{"compound": "TaTi3Si4", "space_group": "Pmmm", "system": "+1.6% uniaxial strain along [100]", "method": "PET-OMAD-S (machine-learned potential)", "strain energy [meV per atom]": 1.153, "uniaxial stress (+ tensile, − compressive) [GPa]": 1.712}
{"compound": "InF3", "space_group": "Pm-3m", "system": "(110) plane strained biaxially by -2%", "method": "PBE", "strain energy [meV per atom]": 7.136, "mean in-plane normal stress in the tension-positive convention [GPa]": -2.893}
{"compound": "Ag3CuIn2Sn2", "space_group": "Pm", "system": "(100) plane strained biaxially by +2.4%", "method": "PET-OMat-S (machine-learned potential)", "strain energy [meV per atom]": 2.457, "mean in-plane normal stress in the tension-positive convention [GPa]": 0.789}
{"compound": "ZnCd3O4", "space_group": "P-43m", "system": "uniaxially strained by +2.25% along [001], zero transverse strain", "method": "r2SCAN", "strain energy [meV per atom]": 2.919, "uniaxial stress (+ tensile, − compressive) [GPa]": 2.882}
{"compound": "w-AlN", "system": "(0001) plane strained biaxially by -1%", "method": "PBE", "strain energy [meV per atom]": 3.136, "mean in-plane normal stress in the tension-positive convention [GPa]": -4.682}
{"compound": "24R-ZnS", "system": "-1% uniaxial deformation along [0001]", "method": "CHGNet 0.3.0+D3(BJ) (machine-learned potential)", "strain energy [meV per atom]": 0.630, "uniaxial stress (+ tensile, − compressive) [GPa]": -0.993}
{"compound": "WSSe", "system": "sheet, -1.2% in-plane biaxial strain", "method": "PBE", "strain energy [meV per atom]": 4.578, "mean normal membrane stress (tension positive) [N/m]": -2.054}
{"compound": "InGaAlN3", "space_group": "P3m1", "system": "-2.4% uniaxial deformation along [0001]", "method": "PBEsol", "strain energy [meV per atom]": 7.381, "uniaxial stress (+ tensile, − compressive) [GPa]": -7.771}
{"compound": "Ni2SiGe", "space_group": "Pmc21", "system": "-2.25% uniaxial deformation along [010]", "method": "MACE-MPA-0 (machine-learned potential)", "strain energy [meV per atom]": 2.083, "uniaxial stress (+ tensile, − compressive) [GPa]": -2.230}
{"compound": "Cs2SeBr6", "space_group": "Fm-3m", "system": "-1.2% uniaxial deformation along [111]", "method": "PBEsol", "strain energy [meV per atom]": 0.353, "uniaxial stress (+ tensile, − compressive) [GPa]": -0.253}
{"compound": "anti-La2O3-type Mg3Sb2", "system": "(0001) plane strained biaxially by -2.25%", "method": "LDA", "strain energy [meV per atom]": 9.140, "mean in-plane normal stress in the tension-positive convention [GPa]": -2.683}
{"compound": "HfTa3C2N2", "space_group": "P3m1", "system": "uniaxially strained by -2.4% along [0001], zero transverse strain", "method": "SevenNet-l3i5 (machine-learned potential)", "strain energy [meV per atom]": 10.88, "uniaxial stress (+ tensile, − compressive) [GPa]": -12.63}
{"compound": "HfMoCo2Si2", "space_group": "Pmc21", "system": "+1.5% (001) biaxial strain, out-of-plane dimension fixed", "method": "PET-MAD-S 1.6 (machine-learned potential)", "strain energy [meV per atom]": 8.406, "mean in-plane normal stress in the tension-positive convention [GPa]": 6.610}
{"compound": "B2 NiAl", "system": "+1.5% (111) biaxial strain, out-of-plane dimension fixed", "method": "PET-MAD-S 1.6 (machine-learned potential)", "strain energy [meV per atom]": 5.805, "mean in-plane normal stress in the tension-positive convention [GPa]": 5.116}
{"compound": "Al2NP", "space_group": "R3m", "system": "(0001) plane strained biaxially by -0.75%", "method": "CHGNet 0.3.0 (machine-learned potential)", "remark": "doubtful: it relaxed to a cell whose proportions differ from the given one's by over 8%", "strain energy [meV per atom]": 0.196, "mean in-plane normal stress in the tension-positive convention [GPa]": -0.543}
{"compound": "w-BN", "system": "(0001) plane strained biaxially by -1.5%", "method": "PBEsol", "strain energy [meV per atom]": 9.786, "mean in-plane normal stress in the tension-positive convention [GPa]": -17.44}
{"compound": "Sc2GeSiO7", "space_group": "Cm", "system": "(010) plane strained biaxially by +0.8%", "method": "PET-OMAD-S (machine-learned potential)", "strain energy [meV per atom]": 1.035, "mean in-plane normal stress in the tension-positive convention [GPa]": 1.716}
{"compound": "Fe2Co3Ni3", "space_group": "P4mm", "system": "(001) plane strained biaxially by +1.5%", "method": "MACE-MPA-0 (machine-learned potential)", "strain energy [meV per atom]": 2.833, "mean in-plane normal stress in the tension-positive convention [GPa]": 2.530}
{"compound": "LuSi2NbO8", "space_group": "I-4m2", "system": "(001) plane strained biaxially by +3%", "method": "PBEsol", "remark": "doubtful", "strain energy [meV per atom]": 20.69}
{"compound": "WMoS4", "system": "sheet, +1% uniaxial strain along the shortest lattice vector", "method": "GFN1-xTB (tight binding)", "strain energy [meV per atom]": 0.888, "uniaxial stress (tension positive) [N/m]": 0.922}
{"compound": "SnSiO4", "space_group": "Cmmm", "system": "-1% biaxial strain in the (001) plane", "method": "r2SCAN", "strain energy [meV per atom]": 2.865, "mean in-plane normal stress in the tension-positive convention [GPa]": -4.752}
{"compound": "PtNiGeSi", "space_group": "Pmn21", "system": "+1.2% biaxial strain in the (001) plane", "method": "PET-OMat-S (machine-learned potential)", "strain energy [meV per atom]": 2.597, "mean in-plane normal stress in the tension-positive convention [GPa]": 2.307}
{"compound": "ZrWMo2N4", "space_group": "P-3m1", "system": "(0001) plane strained biaxially by -1.2%", "method": "PET-OMat-S (machine-learned potential)", "strain energy [meV per atom]": 5.705, "mean in-plane normal stress in the tension-positive convention [GPa]": -7.442}
{"compound": "Zn3S2Te", "space_group": "I-4m2", "system": "(001) plane strained biaxially by -4.5%", "method": "r2SCAN", "strain energy [meV per atom]": 26.75, "mean in-plane normal stress in the tension-positive convention [GPa]": -4.484}